Computed values

Hf2CSn in R-3m, neutral hafnium self-interstitial, 28-atom supercell | r2SCAN+SOC | mean density of states in a window of roughly ±0.4 eV centred on E_F 0.424 states/eV per atom
Rb2TaCl6 in Fm-3m, (111) surface, slab thickness = 11.5 Å | LDA (remark: doubtful: it includes the strain energy of another functional's geometry) | surface energy σ 0.19 J m⁻²
In2AlBP4 in Amm2, zinc on the aluminum site, 1 out of 4 | HSE06 (remark: doubtful: it includes the strain energy of another functional's geometry) | substitutional energy 1.59 eV
PtPd3Ag2 in P2_1/m, (001) surface, slab thickness = 8.4 Å | HSE06 | vacuum work function 4.79 eV